{"compound": "GaP (gallium phosphide)", "system": "(Cd_Ga–Cd_Ga) defect complex, charge -1, spin 1/2, about C2v symmetry, nucleus: P with 2 Ga at 2.30 Å and 2 Cd at 2.52 Å, with the most spin", "method": "PBEsol on HSE06 geometries", "remark": "the isotropic part lacks core polarization; in a test radical the isotropic part was over 25% off the all-electron value", "³¹P Fermi contact hyperfine constant [MHz]": 55.1, "b(³¹P) (A∥ = a + 2b) [MHz]": 83.3}